formula & symmetry & method & result \\
\hline
hexagonal Cu₂LaMg & No. 194 & r2SCAN, with independent particles & film extinction coefficient at 193 nm 1.86; refractive index n of the film at 193 nm 0.97 \\
monoclinic Cl₃OTb₂ & No. 12 & r2SCAN+rVV10 with the gap of HSE06, with independent particles & film extinction coefficient at 193 nm 0.16; refractive index n of the film at 193 nm 2.44 \\
cubic Ru₃Si & No. 225 & r2SCAN, with independent particles & film extinction coefficient at 193 nm 2.17; refractive index n of the film at 193 nm 1.57 \\
tetragonal MgTc₂Zr₃ & No. 123 & r2SCAN, with independent particles & film extinction coefficient at 193 nm 2.49; refractive index n of the film at 193 nm 1.06; absorber thickness for OD = 3 at λ = 193 nm 45 nm \\
orthorhombic CoMn₆Ru & No. 65 & r2SCAN, with independent particles & film extinction coefficient at 193 nm 2.04; refractive index n of the film at 193 nm 1.08 \\
rhombohedral Cl₁₂Sc₇ & No. 148 & r2SCAN with the gap of HSE06, with independent particles & film extinction coefficient at 193 nm 0.44; refractive index n of the film at 193 nm 2.19 \\
orthorhombic IrPrZr & No. 62 & r2SCAN, with independent particles & film extinction coefficient at 193 nm 2.30; refractive index n of the film at 193 nm 1.11; absorber thickness for OD = 3 at λ = 193 nm 49 nm \\
hexagonal AuSiY & No. 194 & r2SCAN, with independent particles & film extinction coefficient at 193 nm 2.22; refractive index n of the film at 193 nm 1.46; absorber thickness for OD = 3 at λ = 193 nm 49 nm \\
orthorhombic B₂C₂Mg & No. 58 & r2SCAN with the gap of HSE06, with independent particles & film extinction coefficient at 193 nm 1.25; refractive index n of the film at 193 nm 1.72 \\
orthorhombic SbSc₃Te₂ & No. 71 & r2SCAN+rVV10, with independent particles & film extinction coefficient at 193 nm 1.85; refractive index n of the film at 193 nm 1.95 \\
tetragonal AuBi₂Tb & No. 129 & r2SCAN, with independent particles & film extinction coefficient at 193 nm 2.08; refractive index n of the film at 193 nm 1.22; absorber thickness for OD = 3 at λ = 193 nm 53 nm \\
monoclinic IrP₂ & No. 14 & r2SCAN+U+rVV10 with the gap of HSE06, with independent particles & film extinction coefficient at 193 nm 2.75; refractive index n of the film at 193 nm 2.40 \\